Calculated properties

With PBEsol, we obtain for NbTa2TiC4 (C2/m) (ε = +2% along [100], all other strain components zero) an electronic density of states near the Fermi level (within about 0.2 eV) of 0.325 states/eV per atom, a total energy per atom referenced to zero strain of 7.156 meV atom⁻¹ and a uniaxial tensile stress (negative in compression) of 10.98 GPa.
With PBE, we obtain for AuLi4 (R-3m) a minimum optical phonon frequency ω_min at the Γ point (imaginary modes negative) of 53.26 1/cm.
With HSE06, we obtain for AlInPSb (Pmm2) ((010)-plane biaxial strain: +0.75%) a calculated lowest direct bandgap of 0.843 eV.
With r²SCAN, we obtain for ordered Mg0.2Zn0.8O (I-4m2) a formation energy of -1.90 eV/atom.
Calculations on Cd5Se4Te (I-4m2) with PBEsol yield a volume of 29.4 Å^3/atom.
Calculations on Al4Se3S (P3m1) (+1.5% biaxial strain in the (0001) plane) with PET-OMAD-S+D3(BJ) (machine-learned potential) yield a volume of 23.0 Å^3/atom.
Calculations on ordered Mg0.5Zn0.5O (Pmc2_1) with r²SCAN (remark: doubtful) yield a reciprocal of the direction-averaged inverse hole effective mass of 1.205 mₑ.
Calculations on a sheet of CdI2 with HSE06 yield an ionization potential of 7.10 eV.